DFT results

K2TiO2(O2) (Cmcm); HSE06; theoretical bandgap: 4.16 eV
Mg2Ti7O2N7 (I4/mmm); r2SCAN+rVV10; enthalpy of formation: -2.23 eV per atom
Rb2HgH4 (P2_1/m); r2SCAN; mean atomic volume: 23.2 Å³ per atom
Y6MoSb2(11-20) (P-62m); r2SCAN; surface energy γ: 0.95 J/m²
AgHg2InS4 (I-42m); r2SCAN; mass per unit volume: 6.17 g/cm3; energy relative to competing phases: 18 meV atom⁻¹; E_coh: 2.63 eV per atom
RbNi18Al12Te2 (P4/mmm); r2SCAN; mean atomic volume: 13.5 Å³ per atom
Tl2ThTe3 (Pnma); r2SCAN+rVV10; bulk modulus K: 26 GPa
Sc2Hf3B2C4 (R-3m); r2SCAN; magnetization M: 0.00 Bohr magnetons per atom